DFT results

LaMnIrSi2 (I-4m2)
functional: r2SCAN + SOC
magnetic anisotropy constant: 2.28 MJ/m³
magnetic anisotropy energy: 1.3 meV per magnetic atom